DFT results

LAK with a full core hole on r²SCAN geometries run on low-density amorphous InGaZnO4 (5.24 g/cm³), O atom (neighbours Ga at 1.91 Å (which has 4 O), Ga at 1.91 Å (4 O), In at 2.33 Å (5 O), In at 2.42 Å (6 O)), defect-free, quenched sample 5, 1 eV broadening, energy scale calibrated to ZnO's measured peak (remark: not checked against measurements; a learned potential made the glass) finished: O K-edge absorption cross section at the 1st of 2 peaks = 1.15 Mb, maximum cross-section σ_max of O K-edge absorption peak 2 of 2 = 0.71 Mb